Calculated properties

Within ωB97X-D3(BJ), gaseous IrOF2⁺ (singlet, cation of: difluorooxoiridium) is found to have a r(Ir-O) of 1.595 Å, a distance from the iridium centre to a ligand fluorine atom of 1.794 Å, a fluorine–iridium–fluorine angle of 103 degrees and a F-Ir-O bond angle of 128 degrees. wurtzite-structure Al0.75Sc0.25N with 6.25% anion-site occupancy by oxygen and 2.08% charge-compensating metal-site vacancies (σ = 0, single SQS configuration, Al35Sc12N45O3) was studied in PBEsol, where its low-frequency dielectric constant for E ⊥ c, clamped cell equals 9.38 and its clamped static relative permittivity along the c axis equals 12.33. Within HSE06 on r²SCAN geometries, an In atom (bonded to 6 O; 3.62 Å from the defect) at an O vacancy holding one H (charge +1; as H on metal; the missing O was bonded to 4 In; nearest metals In at 2.1 Å, In at 2.2 Å, In at 2.6 Å, In at 3.0 Å and In at 3.5 Å) in amorphous In-Zn oxide (In:Zn = 2:1) (remark: such values missed their lab check, which had only other elements; a learned potential made the glass; the sign means little, as η is near 1) is found to have a ¹¹⁵In NQCC (C_Q) of -59 MHz. Within r²SCAN+rVV10//rev-vdW-DF2, CH3NHCH2 on Ni-terminated delta-Ni2Si(100) (axes b < a < c) (remark: the same calculation in rev-vdW-DF2 missed its lab check) is found to have a formation energy w.r.t. CH4(g) + NH3(g) + H2(g) of 1.25 eV. wurtzite AlN with Ca on 16.7% of the cation sites and Si on 16.7% of the cation sites ((0001) film at +1% biaxial strain, one quasi-random Al32Ca8Si8N48 cell) was studied in r2SCAN (remark: not checked against measurements), where its low-frequency dielectric constant for E ⊥ c, clamped cell equals 9.43 and its clamped static relative permittivity along the c axis equals 11.01. Within HSE06, the chromium interstitial (Cr_{i}) in zinc telluride is found to have a nearest-neighbour Cr–Zn distance, charge state +2 of 2.83 Å and a nearest-neighbour Cr–Zn distance, charge state +1 of 2.76 Å. Within ωB97X-D3(BJ), gaseous SnBrI (name: bromoiodotin) is found to have a harmonic wavenumber of normal mode 1 of 3 in order of increasing frequency of 75 1/cm, a harmonic wavenumber of normal mode 2 of 3 in order of increasing frequency of 218 1/cm and a harmonic wavenumber of normal mode 3 of 3 in order of increasing frequency of 258 1/cm. [Co(H2O)6]²⁺ + C2H6O7P2²⁻ = [Co(C2H6O7P2)(H2O)4] + 2 H2O (aqueous) (ligand, in any protonation state: 1-hydroxyethane-1,1-diphosphonate) was studied in ωB97M-V/C-PCM//B3LYP-D4 with no outer waters (remark: the same calculation in ωB97M-V/SMD missed its lab check), where its log10 K_assoc at T = 25 °C equals 21.5. Within transition-state theory on ωB97M-V//r²SCAN+rVV10, the reaction N-H* + BCl3 → N-BCl2* + HCl on amorphous Si3N4 with surface densities of 4.3 NH2 and 4.3 NH per nm² (A = 1.16 nm², P = 10 Pa) (remark: r2SCAN+rVV10 missed its lab check on sticking probabilities; includes a surface proton's move; its edge-sharing tetrahedra may be unusually reactive; one patch of a glass that a learned potential made; the slab has a lower form) is found to have an Arrhenius activation energy referenced to the adsorbed state at 250 °C of 0.53 eV and a log k (base 10, k in s⁻¹) for the surface reaction from the adsorbed state at 250 °C of 6.9. A carbon substitutional on indium (C_{In}) in monoclinic InAl7N8 in Cm (alloy with ordered site occupancies) was studied in HSE06 (remark: a charge may not be stable; the host's gap may be too narrow; this method missed its lab check), where its (+1/0) CTL above the VBM equals 3.87 eV, its donor ionization energy (+1/0) equals 0.68 eV, its acceptor ionization energy (0/-1) equals 3.93 eV and its (0/-1) CTL below the CBM equals 0.62 eV. CH2N adsorbed on θ-CuAl2(001) with Al termination was studied in RPBE//rev-vdW-DF2 (remark: the same calculation in rev-vdW-DF2 missed its lab check), where its formation energy w.r.t. CH4(g) + NH3(g) + H2(g) equals 1.15 eV. the He–Cs pair (neutral atoms, isolated) (lowest state identified, spin-unrestricted SCF) was studied in scalar-relativistic r²SCAN, where its difference between the numbers of majority- and minority-spin electrons at 0.45 Å equals 1, its difference between the numbers of majority- and minority-spin electrons at 0.5 Å equals 1, its difference between the numbers of majority- and minority-spin electrons at 0.6 Å equals 1, its difference between the numbers of majority- and minority-spin electrons at 0.7 Å equals 1, its difference between the numbers of majority- and minority-spin electrons at 0.8 Å equals 1 and its difference between the numbers of majority- and minority-spin electrons at 0.9 Å equals 1. A Ga atom (neighbours O at 1.83, 1.88 and 1.89 Å; H at 1.55 Å; nearest metal In at 2.89 Å; 1.55 Å from the defect) at an O vacancy holding one H (charge -1; as H on metal; the missing O was bonded to 2 Ga and 1 Zn; nearest metals Ga at 1.6 Å, Zn at 2.0 Å, In at 3.0 Å, Zn at 3.2 Å and Zn at 3.4 Å) in amorphous mixed oxide of indium, gallium and zinc in the atomic proportions 1:1:2 was studied in r2SCAN (remark: not checked against measurements; a learned potential made the glass; it may ionize in a larger cell; metals trap two of the electrons, and in HSE06 such forms are almost never as stable as charge +1; includes a lasting rearrangement of the glass; without the cell's charged background, about 0.2 eV higher per unit of positive charge; with the core hole its sign may differ), where its initial-state Ga 1s core-level binding energy shift relative to the Ga average in the defect-free film equals -0.04 eV and its initial-state Ga 1s core-level binding energy shift relative to the same atom in the defect-free structure equals 0.25 eV. Within transition-state theory on rev-vdW-DF2//r²SCAN+rVV10, the reaction [C4H12NSi]* + Ru(tmm)(CO)3 → [C4H12NSi]Ru(tmm)(CO)2* + CO (Ru(tmm)(CO)3 = tricarbonyl(trimethylenemethane)ruthenium) at a full inhibitor layer of bis(dimethylamino)dimethylsilane (bound by SiMe2(NMe2)2 + H* → SiC4H12N* + C2H7N; 1.7 per nm²) on a-HfO2 (6.7 OH/nm²) (A = 1.19 nm², P = 10 Pa) (remark: not checked against measurements; an unconfirmed saddle; one patch of a glass that a learned potential made; with estimated vibrations) is found to have a log k (base 10, k in s⁻¹) for the surface reaction from the adsorbed state at 250 °C of -6.6. Within BEEF-vdW on rescaled rev-vdW-DF2 geometries, Co/Si-terminated CoSi(100) with one Co atom 4.3 Å below the surface replaced by Ni (remark: the same calculation in rev-vdW-DF2 missed its lab check on pure metals; the clean slab may be magnetic) is found to have a substitution energy (Ni taken from ferromagnetic solid Ni, Co returned to ferromagnetic solid Co) of 0.07 eV. A surface O atom (bonded to 2 Zn, and to Hf of the adsorbate; 0.2 Å below the adsorbate-free surface's top heavy atom) beside the adsorbed product of the step Hf(NMe2)3* → Hf(NMe2)2* + NMe2* (earlier: Hf(NMe2)4 dissociates at its bond to NMe2) on adsorbate-free wurtzite-type ZnO(10-10) (adsorption density 0.75 nm⁻²) was studied in r²SCAN ΔSCF on r²SCAN+rVV10 geometries (remark: its lab check passed, but had no case like this; the product may have lower forms), where its O 1s binding energy (referenced to the vacuum level of the adsorbate-free surface, calibrated to one measured line) equals 535.74 eV, its ΔBE(O 1s) vs. the substrate peak equals 0.28 eV, its initial-state component of the O 1s binding energy shift with respect to the substrate line equals 0.13 eV and its ΔBE_final(O 1s) vs. substrate peak equals 0.15 eV.